{"compound": "Sr2OsN4", "space_group": "P21/m, No. 11", "method": "r²SCAN", "volume [Å³ per atom]": 17}